Simulation summary

Calculations on LaIn2ScO6 (space group R3) with PBEsol yield a mass density of 6.369 g/cc, an avg. NN distance r_NN of 2.126 Å, an a of 5.594 Å, a unit cell dimension c of 14.71 Å, a mean bond length at the In site for 6-fold coordination of 2.204 Å and a mean bond length at the La site for 6-fold coordination of 2.453 Å.
With PBE, we obtain for Hf3Ti (space group Imm2) a calculated VBM–CBM gap of 0.00 eV.
Calculations on ordered Ga0.25Al0.75 (space group Cmmm, No. 65) with optB88-vdW yield a mean density of states in a window of roughly ±0.4 eV centred on E_F of 0.392 states/eV per atom.
In the lab, Li (Im-3m) shows a bulk modulus of 11.402 GPa (bcc, 298 K, annealed). With r2SCAN, we obtain for bcc Li a compression modulus of 13 GPa.